Calculated properties

binary-encounter-Bethe (BEB) theory on Hartree-Fock orbitals with an ωB97M-V threshold run on gaseous SiF3(OH), name: trifluoro(hydroxy)silane (remark: not checked against measurements) finished: total ionisation cross section σ_ion for 15 eV electrons = 0.0503 Å², total ionisation cross section σ_ion for 20 eV electrons = 0.485 Å², total ionisation cross section σ_ion for 30 eV electrons = 2.44 Å², total ionisation cross section σ_ion for 50 eV electrons = 4.74 Å², total ionisation cross section σ_ion for 70 eV electrons = 5.79 Å², total ionisation cross section σ_ion for 100 eV electrons = 6.31 Å²
RPBE//r2SCAN+rVV10 run on α-PdCl2 (110), reaction Pd* + TMEDA(g) → Pd(TMEDA)* (TMEDA = tetramethylethylenediamine) at a top Pd atom (originally bonded to 4 Cl), cell area 1.55 nm² (remark: not checked against measurements) finished: reaction energy of ligand uptake = -0.33 eV
harmonic transition-state theory on rev-vdW-DF2 run on decomposition of surface-bound BHOC(CH3)(CHC(CH3)(O)) to adsorbed acetylacetonate and adsorbed BH on molybdenum (111), acac: acetylacetonate (remark: this method missed its lab check on barriers; the barrier may be too low, as DFT didn't follow the whole path) finished: log10 of the forward rate coefficient in s⁻¹ at 200 °C = 5.5, log10 of the forward rate coefficient in s⁻¹ at 300 °C = 6.8, log10 of the forward rate coefficient in s⁻¹ at 400 °C = 7.7, log10 of the site-normalized backward rate constant in s⁻¹ at unit coverages, 300 °C = 3.6
ωB97M-V//ωB97X-D3(BJ) run on gas-phase dissociative ionization e⁻ + SnMe2(OH)2 → SnMe2(OH) + OH⁺ + 2 e⁻ (remark: not checked against measurements) finished: thermochemical reaction threshold ΔE(0 K) = 17.02 eV
r2SCAN run on amorphous InGaZnO4, O atom (bonded to 2 In and 1 Ga; 3.91 Å from the defect) at interstitial H (charge -1; as H on metal; nearest metals In at 1.8 Å, Zn at 2.0 Å, Ga at 2.9 Å, Ga at 3.0 Å and Ga at 3.2 Å) (remark: such values missed their lab check; a learned potential made the glass; usually not the lowest form at this charge; includes a lasting rearrangement of the glass) finished: ¹⁷O quadrupolar coupling constant C_Q = -5.17 MHz, asymmetry parameter of the nuclear quadrupole interaction = 0.65
ωB97M-V/SMD//B3LYP-D4 with no outer waters run on [Sb(C2H4NO2)(OH)2(H2O)](aq), roughly square pyramidal, singlet, ligand bound by 1 amine N and 1 carboxyl O; ligand, in any protonation state: glycinate finished: highest occupied orbital eigenvalue εH = -9.372 eV, lowest unoccupied molecular orbital (LUMO) energy (state may be diffuse) = 0.823 eV, solvation energy ΔE_solv in implicit solvent = -136.2 kJ/mol, molecular electric dipole moment = 10.82 D
r2SCAN+rVV10 run on amorphous Al2O3 with 7.2 OH per nm², reaction O-H* + Mo(NtBu)2(NMe2)2 → O-Mo(NtBu)2(NMe2)* + HNMe2 (Mo(NtBu)2(NMe2)2 = bis(tert-butylimido)bis(dimethylamido)molybdenum) at a full inhibitor layer of bis(dimethylamino)dimethylsilane (bound by SiMe2(NMe2)2 + H* → SiC4H12N* + C2H7N; 1.8 per nm²), 1.11 nm² cell (remark: not checked against measurements; one patch of a glass that a learned potential made; the separated products may be too high; the slab has a lower form) finished: reaction energy including product desorption, relative to the separated reactants = 0.29 eV
harmonic transition-state theory on r2SCAN+rVV10//rev-vdW-DF2 run on Ru(C2H5)* dissociation to Ru(CH3CH)* + H* at the (0001) surface of ruthenium (remark: the same calculation in rev-vdW-DF2 missed its lab check on barriers) finished: log10 of the forward rate coefficient in s⁻¹ at 200 °C = 9.5, log10 of the forward rate coefficient in s⁻¹ at 300 °C = 10.0, log10 of the forward rate coefficient in s⁻¹ at 400 °C = 10.4, log10 of the site-normalized backward rate constant in s⁻¹ at unit coverages, 300 °C = 7.4
RPBE//rev-vdW-DF2 run on CH3C(O)CHC(O)O* dissociation to CH3C(O)CHCO* + O* at the (111) surface of copper finished: intrinsic activation energy of the surface step, from the adsorbed reactant = 0.87 eV
scalar-relativistic r2SCAN run on single gas-phase pair of neutral Ar and Mo atoms, b = 0 trajectory on the lowest electronic state found, as a function of relative translational energy (remark: not checked against measurements) finished: classical turning point at 1 eV = 2.341 Å, classical turning point at 3 eV = 2.021 Å, classical turning point at 10 eV = 1.660 Å, classical turning point at 30 eV = 1.363 Å, classical turning point at 100 eV = 1.052 Å, classical turning point at 300 eV = 0.807 Å
rev-vdW-DF2 run on atomic Al adsorbed on Al-terminated θ-CuAl2(001) precovered with 10.9 O per nm², 1.46 nm² cell (remark: the surface itself rearranges; the layer has a lower arrangement that the search missed; may include a further rebuilding of the surface) finished: d(Al_ads–Cu_surf), shortest = 2.52 Å, shortest Al(adsorbate)–Al(surface) bond length = 2.53 Å
transition-state theory on HSE06-D3(BJ)//r2SCAN+rVV10 run on methyl-terminated amorphous SiO2 with residual OH (2.8 Si-CH3 and 1.4 OH per nm²), a model of SiOCH, reaction O-[C4H12NSi]* + Ta(NMe2)5 → O-Ta(NMe2)4* + [C4H12NSi]NMe2 (Ta(NMe2)5 = pentakis(dimethylamido)tantalum) at a full inhibitor layer of bis(dimethylamino)dimethylsilane (bound by SiMe2(NMe2)2 + H* → SiC4H12N* + C2H7N; 0.7 per nm²), surface cell area 1.45 nm², p = 10 Pa (remark: not checked against measurements; a higher saddle may lie on the way; from a constrained structure, not a true saddle; one patch of a glass that a learned potential made; the slab may have a lower form; with estimated vibrations) finished: common logarithm of the net per-site reaction rate in s⁻¹ at 150 °C, competition from other reactions ignored = -31.3, common logarithm of the net per-site reaction rate in s⁻¹ at 250 °C, competition from other reactions ignored = -25.7, common logarithm of the net per-site reaction rate in s⁻¹ at 350 °C, competition from other reactions ignored = -21.9